First-principles data

According to r2SCAN, Mg6N3I2Br in P-3m1 has a heat of formation of -0.89 eV/atom.